Simulation summary

N on O's site in amorphous In-Ga-Zn oxide (In:Ga:Zn = 3:2:1), at an O site originally bonded to Ga at 1.86 Å, Ga at 1.95 Å, In at 2.15 Å
functional: hybrid DFT (HSE06)
remark: a learned potential made the glass; not checked against measurements, and a related check on crystals missed; one site in one model
transition level above valence band (+1/-1): 1.91 eV

amorphous multicomponent oxide with In, Ga and Zn cations in a mole ratio of 5:1:6, Zn atom (bonded to 5 O; to 4 O without the defect; 3.80 Å from the defect) at an O vacancy holding one H (charge -1; as H on metal; the missing O was bonded to 2 In and 2 Zn; nearest metals In at 1.6 Å, In at 1.9 Å, In at 2.5 Å, Zn at 2.5 Å and Zn at 2.8 Å)
functional: DFT (r2SCAN)
remark: such values missed their lab check; a learned potential made the glass; it may ionize in a larger cell; metals trap two of the electrons, and in HSE06 such forms are almost never as stable as charge +1; includes a lasting rearrangement of the glass
quadrupole coupling C_Q of ⁶⁷Zn: -22.2 MHz
field-gradient asymmetry η: 0.33

gaseous CuCl(NH2), name: amidochlorocopper
functional: ωB97M-V//ωB97X-D3(BJ)
remark: spin-contaminated; lacks the spin-orbit correction
change in the cation's energy on relaxing from the neutral's geometry (the cation is rearranged): -0.92 eV

Br-substituted hydroxylated β-Ga2O3(010) (2.9 OH/nm² replaced, out of 5.8 terminal and 5.8 bridging OH/nm²), cell area 1.37 nm²
functional: rev-vdW-DF2//r2SCAN+rVV10
shift of the vacuum level from the unmodified surface (against the potential deep in the slab): 0.85 eV

wet-etch step in which HBr in water breaks the Ga-N bond of the GaN cluster model Ga(OH)2(H2O)-NHGa(OH)2(H2O), pathway with the new ligand coordinating to the metal first, 3 additional explicit waters, preformed etchant complex at 1 mol/L
functional: ωB97M-V/C-PCM//B3LYP-D4
remark: this method missed its lab check; the change with temperature is unreliable; the metal has fewer neighbors than in many solids, so may react far more easily than its film; the metal may hold too few waters; ωB97M-V's barriers on metals are below measured ones; forms with a further bridge, which can be much lower, were left out
log10 of the Eyring rate per bond in s⁻¹ (80 °C, 1 mol/L of preassociated etchant): 6.6

amorphous multicomponent oxide with In, Ga and Zn cations in a mole ratio of 2:1:1, O atom (of a hydroxyl; neighbours Zn at 2.01 Å (which has 4 O), In at 2.22 Å (6 O), In at 2.37 Å (7 O); H at 0.967 Å; 0.97 Å from the defect) at interstitial H (charge +1; as a hydroxyl; nearest metals Zn at 2.3 Å, In at 2.6 Å, In at 2.7 Å, In at 2.9 Å and In at 2.9 Å)
functional: r2SCAN ΔSCF
remark: a learned potential made the glass; without the cell's charged background, about 0.2 eV higher per unit of positive charge
core-level O 1s binding-energy shift (relative to its element's mean in the defect-free film): 1.77 eV

low-density amorphous structure of InGaZnO4 at 4.75 grams per cubic centimetre, O atom (bonded to 2 In and 1 Zn; 3.75 Å from the defect) at an O vacancy (charge +2; the missing O was bonded to 2 In and 1 Ga; nearest metals In at 2.2 Å, Ga at 2.3 Å, Zn at 2.8 Å and In at 3.3 Å)
functional: DFT (r2SCAN)
remark: such values missed their lab check; a learned potential made the glass; includes a lasting rearrangement of the glass
quadrupole coupling C_Q of ¹⁷O: 3.84 MHz
field-gradient asymmetry η: 0.70

(111)-cut slab of cubic ZrO2 (P-43m) with 8 cationic layers and vacuum on both sides, bare surfaces, constrained to its original symmetry
functional: r2SCAN+rVV10
remark: not checked against measurements; keeps its phase only while its symmetry is held
mean cation Bader charge in cation layer 1 (counted from the face with the higher vacuum level): 2.68 e
mean cation Bader charge in cation layer 2 (counted from the face with the higher vacuum level): 2.70 e
mean cation Bader charge in cation layer 3 (counted from the face with the higher vacuum level): 2.70 e
mean cation Bader charge in cation layer 4 (counted from the face with the higher vacuum level): 2.70 e
mean cation Bader charge in cation layer 5 (counted from the face with the higher vacuum level): 2.70 e
mean cation Bader charge in cation layer 6 (counted from the face with the higher vacuum level): 2.70 e

atomic N adsorbed on Sc/Si-terminated ScSi(010) (axes c < a < b)
functional: rev-vdW-DF2
remark: this method missed its lab check
formation energy (against NH3(g) and H2(g)): 0.00 eV

the gas-phase dissociative ionization e⁻ + TiF(OH)3 → Ti(OH)3⁺ + F + 2 e⁻
functional: PBE0-D3(BJ)//ωB97X-D3(BJ)
remark: not checked against measurements
thermochemical threshold energy at 0 K: 13.02 eV

gas-phase reaction Os(PF3)5 → Os(PF3)4 + PF3
functional: PBE0-D3(BJ)
remark: this method missed its lab check
bond dissociation enthalpy at 298 K: 221.3 kJ/mol
reaction entropy at 298 K and 1 bar: 184 J/(mol K)

gas-phase reaction HN(CH3)2 + Si(NH2)(OSiH3)3 → NH3 + Si(OSiH3)3(N(CH3)2), second reactant: a molecular model of an amino group on oxide; surface modeled: silicon oxynitride
functional: PW6B95-D3(BJ)//ωB97X-D3(BJ)
remark: not checked against measurements
reaction enthalpy at 298 K: -4.1 kJ/mol

the gas-phase dissociation [(CuF)2]⁺ → CuF⁺ + CuF
functional: ωB97M-V//ωB97X-D3(BJ)
remark: not checked against measurements; unsure, as CCSD(T) disagrees
dissociation energy at 0 K: 3.79 eV

Mo(110), with half a layer of O in threefold hollows (2×1), surface Mo atom (bonded to O and 10 Mo, and to O of the adsorbate; 1.1 Å below the adsorbate-free surface's top heavy atom) beside intact adsorbed acetic acid, coverage 0.89 per nm²
functional: r2SCAN+rVV10
bond length Mo-O: 2.11 Å
shortest bond length Mo-Mo: 2.62 Å
longest bond length Mo-Mo: 3.17 Å
bond length Mo-O (to the adsorbate): 2.18 Å

hydrogenated a-SiCN containing 21 atom % H (Si46N32C26H28 supercell), reaction Si-H + H2O → Si-OH + H2 of one molecule with one Si-H bond, at one 1.49 Å bond picked for a low transition state and for a low product, with the attacked Si bonded to 1 H and 3 N, and the leaving H to 1 Si
functional: r2SCAN+rVV10
remark: the glass is a bond-switching model; this glass's gap and easiest reactions may be those of defects
zero-point correction to the energy of the molecule beside the bond before it reacts (relative to the free gas and the empty glass): 0.08 eV
zero-point correction to the transition-state energy (relative to the free gas and the empty glass): -0.02 eV
zero-point correction to the reaction energy (from the free gas and the empty glass, with the by-product removed to the gas): -0.14 eV

fluorinated α-Al2O3(0001) surface bearing 15.3 bridging F/nm², after 2.2 O/nm² were each substituted by 2 F, cell area 1.37 nm²
functional: HSE06//r2SCAN+rVV10
remark: a rebuilt layer, which a real surface needn't reach
highest occupied level of the slab (relative to vacuum): -9.97 eV
lowest unoccupied level of the slab (relative to vacuum): -2.20 eV

Si3N4 capped with SiO2, O atom (bonded to 2 Si at 1.61 Å with an angle of 143°; 5.2 Å into the amorphous SiO2 from the interface) in a stack
functional: hybrid DFT (HSE06)
remark: one small model of the interface
intrinsic-atomic-orbital (IAO) charge of O (ground state): -0.93 e

bare (100) face of TiN, reaction Ru(dmbd)(CO)3 → Ru(dmbd)(CO)2* + CO* (Ru(dmbd)(CO)3 = tricarbonyl(2,3-dimethylbutadiene)ruthenium) at a full inhibitor layer of 3-hexyne (bound by hexyne → C6H9* + ½ H2; 2.8 per nm²), supercell area of 1.78 nm²
functional: optB88-vdW//r2SCAN+rVV10
remark: not checked against measurements; an unconfirmed saddle
transition-state energy (relative to the separated reactants): 1.50 eV
shift of the transition-state energy by the inhibitor (inhibited less uninhibited surface, each at its best site): 2.34 eV

CH3CH2CH adspecies on the Si-terminated (011) surface of PtSi (cell axes b < a < c)
functional: RPBE//rev-vdW-DF2
remark: the same calculation in rev-vdW-DF2 missed its lab check
formation energy (against CH4(g) and H2(g)): 2.98 eV

Rh(111) (clean surface), O atom (bonded to Ru) of intact adsorbed RuO4, at a coverage of 1.01/nm²
functional: RPBE ΔSCF on r2SCAN+rVV10 geometries
remark: not checked against measurements; partly dissociated, with a bond stretched by over 18%; at best metastable, as a reacted form is lower
core-level O 1s binding-energy shift (relative to O bonded to Ru in gaseous RuO4, after adding the adsorbate-free surface's work function): -4.63 eV

HfO2 in the tetragonal P42/nmc phase with 6.25% lutetium and 6.25% niobium substitution on the cation sublattice, zero external stress, random alloy modelled by one Hf28Lu2Nb2O64 SQS
functional: HSE06 on r2SCAN+rVV10 geometries
remark: not checked against measurements
highest filled level relative to the polar Pca21 phase's (aligned at the anions): -0.10 eV
lowest empty level relative to the polar Pca21 phase's (aligned at the anions): 0.10 eV

HCl adsorbate on non-crystalline SiO2 with an areal density of 4.1 OH groups per nm², not dissociated, surface concentration 0.69E14 cm-2
functional: r2SCAN+rVV10
remark: one small patch, and a learned potential made the glass; the surface is metastable, as it has a lower form
net Bader charge on the adsorbate: -0.03 e
vacuum level shift on adsorption: 0.24 eV

bare Cu(111) slab, reaction Ru(tmm)(CO)3 → Ru(CO)3* + tmm* (Ru(tmm)(CO)3 = tricarbonyl(trimethylenemethane)ruthenium) at a full inhibitor layer of benzotriazole (bound by benzotriazole → C6H4N3* + ½ H2; 4.7 per nm²), surface cell area 1.48 nm², p = 10 Pa
functional: transition-state theory on r2SCAN+rVV10
remark: not checked against measurements; a surface atom is drawn up, over an unknown barrier; from a constrained structure, not a true saddle; its electronic state is in doubt; with estimated vibrations
log10 of the prefactor of the reaction from the adsorbed state in s⁻¹ (250 °C): 13.3
log10 of the rate constant of the reaction from the adsorbed state in s⁻¹ (250 °C): -23.7

P4mm BaTiO3(001) ferroelectric capacitor with RuO2-terminated SrRuO3(001) top and bottom electrodes in short circuit, 17 cation planes thick, ending in BaO, cubic perovskite SrRuO3 strained to fit the film, abrupt single-domain model, with Ca in place of all the outermost cations at its top interface, polarized away from the top interface, planes counted from the interface that the polarization points away from
functional: r2SCAN+rVV10
remark: not checked against measurements
density of states at the Fermi level in cation plane 7: 1.9e-06 per eV per cation
density of states at the Fermi level in cation plane 8: 3.9e-06 per eV per cation
density of states at the Fermi level in cation plane 9: 1.8e-07 per eV per cation
density of states at the Fermi level in cation plane 10: 1.2e-05 per eV per cation
density of states at the Fermi level in cation plane 11: 1.3e-06 per eV per cation
density of states at the Fermi level in cation plane 12: 0.00022 per eV per cation

reaction 2 CuAl2(s) + Al(CH3)2Cl(g) → 2/3 Al4C3(s) + 1/3 AlCl3(s) + 2 CuAl(s) + 3 H2(g)
functional: optB88-vdW//rev-vdW-DF2
remark: this method missed its lab check, putting depositions too far uphill
electronic reaction energy: -0.62 eV
reaction free energy with each gas at 1 bar (200 °C): -1.61 eV
reaction free energy with each gas at 1 bar (300 °C): -1.71 eV
reaction free energy with each gas at 1 bar (400 °C): -1.81 eV

amorphous multicomponent oxide with In, Ga and Zn cations in a mole ratio of 1:3:6, O atom (bonded to 1 In, 1 Ga and 1 Zn; to 1 In, 1 Ga and 2 Zn without the defect; 3.54 Å from the defect) at an O vacancy (charge 0; the missing O was bonded to 4 Zn; nearest metals Zn at 1.6 Å, Zn at 1.7 Å, Zn at 1.8 Å, Zn at 1.9 Å and Zn at 2.7 Å)
functional: DFT (r2SCAN)
remark: such values missed their lab check; a learned potential made the glass
quadrupole coupling C_Q of ¹⁷O: 3.42 MHz
field-gradient asymmetry η: 0.44

Si(100)-p(2×2) (clean, buckled dimers), surface Si atom (bonded to H and 3 Si; 0.2 Å below the adsorbate-free surface's top heavy atom) beside reacted GeH4 (split into GeH3 (on Si) and H (on Si)), at a coverage of 0.85/nm²
functional: PBEsol ΔSCF on r2SCAN+rVV10 geometries
remark: its lab check passed, but had no case like this; other products may be lower
core-level Si 2p3/2 binding energy (from the vacuum level of the adsorbate-free surface, calibrated to one measured line): 104.26 eV
core-level Si 2p3/2 binding-energy shift (relative to the substrate's own line): -0.08 eV

bare C54-phase TiSi2(001), surface Ti atom (bonded to 8 Si, and to Cl and Si of the adsorbate; 0.1 Å above the adsorbate-free surface's top heavy atom; one of 2 alike) beside reacted Si2Cl6 (split into Cl2Si2 (on Si and Ti), 3 × Cl (on Ti) and Cl (on Si and Ti)), at a coverage of 0.64/nm²
functional: RPBE ΔSCF on r2SCAN+rVV10 geometries
remark: its lab check passed, but had no case like this; the thin slab distorts; the surface is metastable, as it has a lower form; its calibration, in a metal, may not carry over; other products may be lower
core-level Ti 2p3/2 binding energy (from the Fermi level, calibrated to one measured line): 454.14 eV

Σ21 (541)[-111] symmetric tilt grain boundary in fcc Ir
functional: r2SCAN + Landauer transport
remark: this method missed its lab check; may not be converged
specific resistance: 0.442 fΩ m²
mean electron reflection probability: 47.1 %
Landauer conductance per area: 1.066 ×10¹⁵ S/m²

perovskite-type SrTiO3 in which barium replaces 3 of the strontium atoms in 4 formula units, lowest arrangement found, (110) film clamped to the lattice of SrRuO3, space group Pmm2, pseudocubic axes a ≤ b
functional: DFT-LDA
remark: the same calculation in PBEsol on the r2SCAN+rVV10 structure missed its lab check; for one orientation of the dopants
optical permittivity along a: 6.30
optical permittivity along b: 6.30
optical permittivity along c: 6.55

HfO2 in the tetragonal P42/nmc phase with 6.25% yttrium and 6.25% niobium substitution on the cation sublattice, lattice-matched to the polar phase's (001) plane under 0% biaxial strain, own minimum-energy orientation, cation disorder from a single Hf28Y2Nb2O64 SQS
functional: r2SCAN+rVV10
remark: this method missed its lab check; the tetragonal cell is distorted, and is tetragonal only on average
mean static permittivity (at fixed strain): 46.9
static permittivity normal to the film (at fixed strain, with its fourfold axis in the film's plane): 56.9
lowest principal static permittivity (at fixed strain): 18.3
middle principal static permittivity (at fixed strain): 52.6
highest principal static permittivity (at fixed strain): 69.8

La-for-Hf substitution at a (011)-plane 90° domain wall with head-to-tail polarization in the Pca2_1 phase of HfO2, twinning operation (a,c,b) with b and c exchanged, wall area per defect 74 Å², defect charge state -1, at (x, y, z) = (0, 0, 0) in the nonpolar parent cell, oxygen not exiting its cation tetrahedron during wall migration
functional: r2SCAN+rVV10
remark: not checked against measurements
barrier for the same area of wall without the defect: 0.069 eV